DFT results

With HSE06 ΔSCF on r2SCAN geometries, we obtain for the aluminum-hydrogen pair (Al(Sc)–H(i)) in cubic scandium oxide [Ia-3] (charge +1, on the Sc site with 6 O at 2.12 Å, atom: Sc with 6 O at 2.06 to 2.24 Å and 1 H at 2.18 Å, 2.2 Å from the defect) (remark: such values missed their lab check, which had only other elements) a Sc 2p binding energy shift with respect to the corresponding site in the pristine bulk of 0.28 eV and a Sc 2p core-level binding energy shift relative to the average over Sc sites in the perfect crystal of 0.25 eV.
With HSE06 ΔSCF on r2SCAN geometries, we obtain for the oxygen-scandium pair (O(N)–Sc(Al)) in wurtzite aluminum nitride [P6_3mc] (charge -1, atom: Sc with 3 N at 2.06 to 2.21 Å and 1 O at 2.08 Å, part of the defect) (remark: such values missed their lab check, which had only other elements) a Sc 2p binding energy minus that of scandium substituting for aluminum in charge state 0 of -1.63 eV.
With HSE06 ΔSCF on r2SCAN geometries, we obtain for the scandium-titanium pair (Sc(Si)–Ti(Si)) in 4H-silicon carbide (4H polytype, charge -1, on the Si site with 4 C at 1.88 to 1.89 Å, atom: Sc with 4 C at 2.10 to 2.14 Å, part of the defect) (remark: such values missed their lab check, which had only other elements) a Sc 2p binding energy minus that of scandium substituting for silicon in charge state -1 of 0.07 eV.
With HSE06 ΔSCF on r2SCAN geometries, we obtain for the fluorine-scandium pair (F(O)–Sc(Hf)) in baddeleyite-type hafnium oxide (charge 0, on the O site with 3 Hf at 2.04 to 2.14 Å, atom: Sc with 6 O at 2.05 to 2.31 Å and 1 F at 2.19 Å, part of the defect) (remark: such values missed their lab check, which had only other elements) a Sc 2p binding energy minus that of scandium substituting for hafnium in charge state -1 of 0.54 eV.
Calculations on the scandium-tungsten pair (Sc(Hf)–W(Hf)) in ordered Hf0.5Zr0.5O2 [Pc] (polar orthorhombic phase, Hf and Zr in alternate (001) planes, charge +1, atom: Sc with 7 O at 2.05 to 2.38 Å, part of the defect) with PBEsol ΔSCF on r2SCAN geometries (remark: such values missed their lab check, which had only other elements) yield a Sc 2p binding energy minus that of scandium substituting for hafnium in charge state -1 of 0.37 eV.